compound, system, theory, remark, result
C-type lanthanum oxide, Pd_i, r²SCAN with HSE06 band edges, a lower state may be missing; the guest may have taken a host atom's site; less sure for a partly filled d or f shell; r2SCAN misplaces the host's 4f levels; a charge may not be stable; the host's gap may be too narrow, charge-state transition level (2−/3−) referenced to the VBM 4.69 eV; charge-state transition level (2−/3−) under the CBM 0.23 eV
"TiN(100) with 2 O substituted for each N at 8.4 per nm², from the bare surface", "recoil ejection of TiO from the surface, TiO with its shared ligands kicked outward normal to the surface, its Ti bonded to 3 surface O atoms and its O atoms making 1 bonds to surface Ti, Ti 0.61 Å under the uppermost atom, 0.71 nm², 0 K, one run at 13.89 eV recoil", r²SCAN molecular dynamics, -, peak restoring force on the TiO group 4.97 eV/Å; TiO displacement along the outward normal at peak force 0.440 Å; angle of departure from the surface normal as the recoiling TiO comes clear 18 °; lateral kinetic energy of TiO as it clears the surface 0.03 eV; internal kinetic energy of TiO at the moment of escape 0.14 eV; kinetic energy of the substrate when the TiO group clears the surface 1.73 eV